Formula	Symmetry	System	Theory	Smallest eigenvalue of the on-site force-constant matrix of N [eV/Å²]	Intermediate principal on-site spring constant k_mid of nitrogen [eV/Å²]	Largest eigenvalue of the on-site force-constant matrix of N [eV/Å²]
beta-Ga2O3	C2/m	interstitial N, neutral, 1 unpaired electron	r2SCAN	4.8	30.0	46.5
wurtzite beryllium monoxide	-	N at an interstitial site, charge state -1	r2SCAN	18.8	36.3	49.1